Simulation summary

We ran HSE06 on a sheet of Bi2Te2Se and found that its electron affinity is 4.4 eV. When a 2D slab of HfS3Se3W2 (+1% biaxial strain in its plane) is calculated with PBE (remark: doubtful), the electron affinity is 5.3 eV. We ran optB88-vdW on a 2D slab of S3Sb2 (-1.5% biaxial strain in its plane) and found that its electron affinity is 4.3 eV. When a 2D slab of BiS3Sb is calculated with PBEsol (remark: doubtful), the electron affinity is 5.3 eV.